## [Mo(C₆H₅O₇)(H₂O)₃](aq), octahedral, quartet, ligand bound by 1 alcohol O and 2 carboxyl O, protonated at carboxyl O; ligand, in any protonation state: citrate
B3LYP-D4/C-PCM with 12 explicit outer waters results
⟨r(Mo–O_alc)⟩: 2.057 Å
average Mo–O bond distance for coordinated carboxy groups: 2.088 Å
mean Mo–O(H2O) bond length: 2.170 Å
number of H-bonds donated to outer-shell waters: 6
number of hydrogen bonds accepted from outer-sphere water molecules: 7